First-principles data

We ran r²SCAN on glassy Ru37Ta37N26 (no spin polarization, coordination shell cut off at Σr_cov + 0.45 Å) (remark: a learned potential made the glass) and found that its mean N-Ru coordination number (Ru around central N) is 1.02, its mean N-Ta coordination number (Ta around central N) is 4.00, its mean Ru-N coordination number (N around central Ru) is 0.72, its average Ru-Ru CN is 5.47, its mean Ru-Ta coordination number (Ta around central Ru) is 5.88 and its mean Ta-N coordination number (N around central Ta) is 2.80.